Calculated properties

r2SCAN+rVV10 predicts that a-InZnOx (In:Zn = 78:22) (remark: a learned potential made the glass) has a mean Born charge (In) of 3.25 e, a mean Born charge (O) of -2.16 e and a mean Born charge (Zn) of 2.14 e. r2SCAN+rVV10 gives amorphous boron silicon oxynitride (Si/(B+Si) = 0.5, N/(N+O) = 0.05) (remark: a learned potential made the glass) a mean Born charge (B) of 2.19 e, a mean Born charge (N) of -1.78 e, a mean Born charge (O) of -1.57 e and a mean Born charge (Si) of 3.23 e. r2SCAN+rVV10 gives a-Si₀.₉₅B₀.₀₅O₁.₉₈ (remark: a learned potential made the glass) a mean Born charge (B) of 2.19 e, a mean Born charge (O) of -1.60 e and a mean Born charge (Si) of 3.20 e. r2SCAN+rVV10 gives a-Zr₀.₅₂Y₀.₄₈O₁.₇₆ (remark: a learned potential made the glass) a mean Born charge (O) of -2.52 e, a mean Born charge (Y) of 3.84 e and a mean Born charge (Zr) of 4.95 e. r2SCAN+rVV10 predicts that amorphous hafnium silicon lanthanum oxynitride (Si/(Hf+Si+La) = 0.32, La/(Hf+Si+La) = 0.16, N/(N+O) = 0.2) (remark: a learned potential made the glass) has a mean Born charge (Hf) of 4.65 e, a mean Born charge (La) of 4.22 e, a mean Born charge (N) of -2.75 e, a mean Born charge (O) of -2.30 e and a mean Born charge (Si) of 3.38 e. r2SCAN+rVV10 gives amorphous B37Si32Y31 oxide (remark: a learned potential made the glass) a mean Born charge (B) of 2.25 e, a mean Born charge (O) of -1.81 e, a mean Born charge (Si) of 3.27 e and a mean Born charge (Y) of 3.62 e. r2SCAN+rVV10 predicts that amorphous Hf52Ba48 oxide (remark: a learned potential made the glass) has a mean Born charge (Ba) of 2.74 e, a mean Born charge (Hf) of 4.34 e and a mean Born charge (O) of -2.35 e. r2SCAN+rVV10 predicts that a-Ge₀.₁₉Te₀.₄₇Se₀.₃₄ (remark: a learned potential made the glass) has a mean Born charge (Ge) of 2.50 e, a mean Born charge (Se) of -1.52 e and a mean Born charge (Te) of 0.09 e.